Computed values

According to DFT-HSE06, CePdBi in P63/mmc, hexagonal has a heat of formation of -1.38 eV atom⁻¹. At the r2SCAN+D3(BJ)-ATM level, CaAl2Se4 in I422, tetragonal (remark: doubtful) shows a directionally averaged hole effective mass (harmonic mean) of 0.981 m0. According to HSE12s, AgGeSeS2 in C2/m, monoclinic (under biaxial strain of +3% in the (001) plane, other dimensions fixed) has a calculated E_gap of 0.00 eV. According to DFT-r2SCAN, Mg3ScGaO6 in R3m, rhombohedral has a heat of formation of -2.93 eV atom⁻¹. According to DFT-PBEsol, SnGe4Se6 in C2/m, monoclinic has an average DOS within approximately ±0.4 eV of the Fermi level of 0.351 states/eV per atom, a shear modulus (VRH average) of 25.81 GPa, a Hill-averaged Young's modulus of 64.87 GPa, a maximum zone-centre phonon frequency ω_max of the modelled cell of 198.7 cm^-1, an energy relative to the composition-weighted average of Sn5Se6 and Ge5Se6 in their C2/m forms of -3.304 meV/atom and a Poisson's ratio from the Hill-averaged bulk and shear moduli of 0.257. According to DFT-HSE06, In2Ga2Sb3As in P3m1, trigonal ((0001) biaxial strain, ε = -3%) has a mean atomic volume of 29.1 Å^3/atom. According to DFT-PBEsol, MgHfSb in P4/nmm, tetragonal has a B0 of 79 GPa. At the DFT-HSE06 level, Ni8SnGe in C2/m, monoclinic shows a calculated E_gap of 0.00 eV. According to DFT-PBEsol, Mn2Pb in P63/mmc, hexagonal has a net spin moment of 2.05 μB per atom. At the DFT-PBEsol level, Ta2NbTiN4 in Pmm2, orthorhombic shows a B0 of 330 GPa. At the DSH+SOC level, NaAuC2 in C2/m, monoclinic shows a calculated E_gap of 2.40 eV. At the DFT-r2SCAN level, MgCdO2 in R-3m, rhombohedral shows a cell parameter a of 3.139 Å, a unit cell dimension c of 15.72 Å, a volumetric mass density of 6.267 g/cm3 and an average nearest-neighbour interatomic distance of 2.192 Å. According to GFN1-xTB (tight binding), GeSi3 in R3m, rhombohedral ((0001) biaxial strain, ε = -0.8%) has a calculated lowest direct bandgap of 0.942 eV. At the DFT (LDA) level, Cu3AgCl4 in I-42m (+1.6% biaxial strain in the (001) plane, other dimensions held) shows a ΔE vs. the undeformed cell of 3.850 meV/atom and an average in-plane normal stress (+ tensile, − compressive) of 1.914 GPa. According to DFT-PBEsol, CaAu4Sb in F-43m, cubic (lattice parameters set to SrAu4Sb values) has an average nearest-neighbour interatomic distance of 2.969 Å and a mean Ca-site bond distance (CN = 16) of 3.333 Å. According to r2SCAN+D3(BJ), 1T-ZrSe2 has a mean atomic volume of 25.5 Å^3/atom. At the r2SCAN+rVV10 level, Ge4S3SeTe4 in P3m1, trigonal shows a frequency of the lowest Γ-point optical mode (negative values denote imaginary frequencies) of -30.38 cm^-1. According to WC, Li3ClI2 in Imm2, orthorhombic has a mean atomic volume of 27.8 Å^3/atom. According to DFT-PBEsol, LiCu2PSe4 in I-42m (remark: doubtful) has an ε(0) of 12.5. According to MACE-MPA-0+D3(BJ) (machine-learned potential), Sr2ScNbO6 in Fm-3m, cubic has a frequency of the lowest Γ-point optical mode (negative values denote imaginary frequencies) of -159.4 cm^-1. At the DFT-r2SCAN level, Cd5STe4 in I-4m2, tetragonal shows a calculated E_gap of 1.06 eV. At the EAM (force field) level, TiFe2Co2Au in Imm2, orthorhombic ((001) biaxial strain, ε = +2%) shows a frequency of the lowest Γ-point optical mode (negative values denote imaginary frequencies) of 78.74 cm^-1. According to r2SCAN+rVV10, PtMnSe4 in P2/m, monoclinic (remark: not the ground state) has a frequency of the lowest Γ-point optical mode (negative values denote imaginary frequencies) of 87.76 cm^-1. According to DFT-r2SCAN, LiCa2Mg3Au6 in Cmmm has an average DOS within approximately ±0.4 eV of the Fermi level of 0.327 states/eV per atom and a maximum zone-centre phonon frequency ω_max of the modelled cell of 273.9 cm^-1.